crystal	space group	case	method	remark	formation energy [eV per atom]
trigonal HfS$_{4}$V	P$\bar{3}$m1, trigonal	-	r2SCAN+rVV10	doubtful: it includes the strain energy of another functional's geometry	-1.42
rhombohedral H$_{6}$MgZr	R$\bar{3}$m, rhombohedral	-	BLYP	doubtful: it includes the strain energy of another functional's geometry	-0.09
monoclinic O$_{2}$PbZn	P2$_{1}$/m, monoclinic	-	rVV10	-	-1.26
trigonal Pd$_{4}$Se$_{5}$SnTe$_{5}$	P3m1, trigonal	-	PET-OMat-S (machine-learned potential)	doubtful: it includes the strain energy of another functional's geometry	-0.25
orthorhombic Si$_{4}$TiV	Amm2, orthorhombic	-	LAK	doubtful: it includes the strain energy of another functional's geometry	-0.30
monoclinic IrS$_{4}$Ta	P2/m, monoclinic	-	PBE+D3(BJ)	-	-0.78
Pb2Mg2S3Se	P3m1	-	PBEsol	-	-0.81
rhombohedral Mn$_{2}$SSe	R$\bar{3}$m, rhombohedral	ferromagnetic	PBE	-	-0.41